Task: estimate the PET-OMAD-S (machine-learned potential) result for Ca2AgN (Cmcm).
Answer: V/N 19.6 Å³/atom

Task: estimate the HSEsol+SOC result for the (010) surface of Pb2Cd2S3Te (Cm) (6.1 Å thick layer) (remark: doubtful: the cells may differ in a second way, such as a distortion that only some of them made, so their differences needn't come from the stated change).
Answer: computed direct band gap 2.283 eV

Q: What does HISS give for the (110) surface of MnO2 (I4/m) (6.9 Å film) (remark: not the ground state)?
A: The VBM depth below vacuum is 9.23 eV.

Q: What does PBEsol give for a neutral missing Pd atom in Pd2ZnIn (Fm-3m) (32-atom supercell, referenced to the pure elements)?
A: The energy of formation is 0.98 eV.

Task: estimate the HSE06 result for ZrNi2Al5 (C2/m).
Answer: N(E) within ~0.4 eV of EF 0.200 states/eV per atom

Task: estimate the r2SCAN result for a Zn-for-Cu substitution (9-fold site) in KCu3Se2 (C2/m) (1-in-18 replacement).
Answer: substitution energy E_sub 0.51 eV

Q: What does LDA give for a Bi-for-Cu substitution in L12 PdCu3 (Pm-3m) (1-in-24 replacement) (remark: doubtful: it includes the strain energy of another functional's geometry)?
A: The substitution energy E_sub is 0.77 eV.

Task: estimate the MACE-MPA-0 (machine-learned potential) result for a Mo-for-Zn substitution in Ti2ZnN MAX phase (1-in-8 replacement).
Answer: substitution energy E_sub 0.50 eV

Task: estimate the r2SCAN result for the (100) surface of SrZnBiSb (I4/mmm) (6.7 Å thick layer).
Answer: computed E_gap 0.00 eV

Q: What does r2SCAN give for the (100) surface of Ag2SbS3 (Imm2) (9.2 Å thick layer)?
A: The VBM depth below vacuum is 5.74 eV.

Task: estimate the r2SCAN result for AuAl (P6_3/mcm).
Answer: N(E) within ~0.4 eV of EF 0.193 states/eV per atom

Q: What does PET-OMat-S (machine-learned potential) give for RhPt2Ga2 (P-3m1)?
A: The V/N is 15.9 Å³/atom.